We ran PET-OMat-S (machine-learned potential) on PtCuAl₃ in I4mm and found that its lowest ω_opt(Γ) (< 0 if imaginary) is 56.51 cm^-1.
We ran PBEsol on SbAlPAs in Pmm2 and found that its lowest ω_opt(Γ) (< 0 if imaginary) is 86.42 cm^-1.
We ran PBE on ordered Al₀.₇₅In₀.₂₅P in Amm2 (uniaxially strained by +0.75% along [100]) and found that its lowest ω_opt(Γ) (< 0 if imaginary) is 67.99 cm^-1 and its mean high-frequency relative permittivity is 8.776.
We ran PBEsol on dolomite CaMgC2O6 in R-3 (-3.6% biaxial strain in the (0001) plane, other dimensions held) and found that its lowest ω_opt(Γ) (< 0 if imaginary) is 112.9 cm^-1, its mean high-frequency relative permittivity is 2.864, its polarization-averaged long-wavelength refractive index is 1.692 and its ne − no is -0.179. Experimentally, unstrained CaMgC2O6 (dolomite, R-3) has a refractive index of 1.64 (orientation-averaged, visible, relative to air) and a size of the birefringence of 0.179 (single crystal, at 589 nm, maximum birefringence).
We ran r2SCAN on In₆PAs₅ in P3m1 (biaxially strained by +2.4% in the (0001) plane) and found that its lowest ω_opt(Γ) (< 0 if imaginary) is 29.70 cm^-1.
When MgSn₃O₄ in Amm2 is calculated with PET-OMat-S (machine-learned potential), the lowest ω_opt(Γ) (< 0 if imaginary) is 54.98 cm^-1.
We ran MACE-MPA-0 (machine-learned potential) on Zr3Nb3C4 in P3m1 and found that its lowest ω_opt(Γ) (< 0 if imaginary) is -69.38 cm^-1.
We ran GFN1-xTB (tight binding) on rock-salt TiN in Fm-3m (+1.5% biaxial strain in the (001) plane) and found that its lowest ω_opt(Γ) (< 0 if imaginary) is 245.7 cm^-1.
When GaAl2SbAs2 in I-4m2 is calculated with PBE, the lowest ω_opt(Γ) (< 0 if imaginary) is 67.12 cm^-1.
We ran MACE-MPA-0 (machine-learned potential) on PbSnHfZrO6 in F-43m and found that its lowest ω_opt(Γ) (< 0 if imaginary) is -192.9 cm^-1.
When ordered W₀.₂₅Mo₀.₇₅S₁.₂₅Se₀.₇₅ in Pm (uniaxially strained by +2% along [010]) is calculated with PBE+D3(BJ), the lowest ω_opt(Γ) (< 0 if imaginary) is 30.30 cm^-1, the mean high-frequency relative permittivity is 13.12 and the polarization-averaged long-wavelength refractive index is 3.623.
When wurtzite InAs (biaxially strained by -2% in the (0001) plane) is calculated with PBEsol, the lowest ω_opt(Γ) (< 0 if imaginary) is 38.05 cm^-1.
When ZrSiO₄ in I4̄m2 (using the ZrTiO₄ cell parameters) is calculated with PBE, the lowest ω_opt(Γ) (< 0 if imaginary) is -276.0 cm^-1 and the mean high-frequency relative permittivity is 4.252. When unstrained ZrSiO4 (phase not stated) is measured, the electronic permittivity is 3.8 (from refractive index squared).
We ran r2SCAN on corundum-type In₂O₃ in R3̄c and found that its lowest ω_opt(Γ) (< 0 if imaginary) is 127.6 cm^-1.
We ran GFN1-xTB (tight binding) on alpha-Sn in Fd3̄m (uniaxially strained by -0.8% along [001]) and found that its lowest ω_opt(Γ) (< 0 if imaginary) is 213.8 cm^-1.
When Sb2NAs in P-4m2 is calculated with PBE, the lowest ω_opt(Γ) (< 0 if imaginary) is -100.5 cm^-1.